DFT results

HSE06 predicts that the random-alloy phase of AgxCu1−xInSe2 (x = 0.25) in I-42d has a computed band gap of 0.8 eV.
HSE06 predicts that a random alloy of Bi0.5Sb1.5MgO6 in P42/mnm has a computed band gap of 2.2 eV.
HSE06 gives the random-alloy phase of ZnxSn1−xO (x = 0.633) in P63mc (remark: The cell didn't keep the structure that is given, since its atoms moved up to 1.8 Å from their sites, the atoms of one kind of site moved 0.42 Å together and it was strained by 6%, so its values are those of a distorted form) a computed band gap of 1.9 eV.
r²SCAN+U gives α-VO4Te in P21/c a computed band gap of 1.3 eV.
r²SCAN+rVV10 predicts that Li2Nb4O11 in C2/m has a computed band gap of 3.1 eV.
HSE06 predicts that a random alloy of CaV0.5Zr0.5O3 in Pnma has a computed band gap of 2.4 eV.
r2SCAN predicts that Sr2P6O17 in P21 has a computed band gap of 6.3 eV.
HSE06 predicts that the random-alloy phase of LaTixGa1−xO3 (x = 0.25) in Pnma has a computed band gap of 2.5 eV.
HSE06 predicts that the random-alloy phase of CaVxMo1−xO3 (x = 0.25) in Pnma has a computed band gap of 1.3 eV.
HSE06 predicts that the random-alloy phase of HfxTi1−xSe2 (x = 0.741) in P-3m1 has a computed band gap of 0.8 eV.
HSE06 predicts that the random-alloy phase of BaMoxW1−xO4 (x = 0.1) in I41/a has a computed band gap of 5.8 eV.
r2SCAN predicts that NiMg2Na2H6 in Pnma has a computed band gap of 2.0 eV.